Calculated properties

manganese nitride MnN (F-43m), (100) surface plane, N-terminated, with Mn beneath by DFT-r2SCAN -> vacuum work function 6.29 eV
Sc3SnC (Pm-3m), (111) surface, ending in C over Sc3Sn and, on the other side, ending in Sc3Sn over C by DFT-r2SCAN -> mean E_surf 1.97 J/m2, azimuthally averaged mean surface stress (tensile > 0) 0.4 N/m
(10-10)-oriented Ba3RhC3N3 surface (P63/m), N-terminated, with Ba beneath, from the bulk band edges by DFT-r2SCAN -> VBM depth below vacuum 1.84 eV
strontium tin oxide Sr6SnO8 (Fm-3m), tin vacancy, at the chemical potential limit most favorable to the defect by r²SCAN with HSE06 band edges -> defect formation energy of the +4 charge state for EF at the valence band edge 3.24 eV, defect formation energy of the +3 charge state for EF at the valence band edge 2.83 eV, defect formation energy of the +2 charge state for EF at the valence band edge 3.82 eV, defect formation energy of the +1 charge state for EF at the valence band edge 4.67 eV, defect formation energy of the -1 charge state for EF at the valence band edge 7.38 eV, defect formation energy of the -2 charge state for EF at the valence band edge 8.93 eV